First-principles data

Within r2SCAN+rVV10, the Ru/o-ZrO2/Ru stack in short circuit ((111)-oriented Pca2_1 film, (0001)-oriented metal) (6 cation planes thick, hcp Ru strained to fit the film, abrupt single-domain model, polarization counted from cubic fluorite, with 1 O removed for each outermost cation at its top interface, at the top electrode) (remark: this method missed its lab check; includes any change in the interface's bonding) is found to have a change in the interfacial barrier EC − EF on ferroelectric switching (P away from minus toward the electrode) of 0.22 eV and an eff. screening length of 0.030 angstrom.

The etch step (*Ge)(*Si)(*SiCl)SiCl + Cl(g) → (*Si)(*SiCl)SiCl2 + *Ge• (Cl• breaking the Si-Ge back bond, from the Si side; Ge in place of one of the site's Si neighbours) on Si(100) 2×1 with both atoms of every dimer bearing one Cl (1.18 nm² cell) was studied in HSE06-D3(BJ)//r2SCAN+rVV10 (remark: not checked against measurements; without the halogen atom's spin-orbit coupling), where its E_ads before reaction (negative = bound) equals -0.18 eV.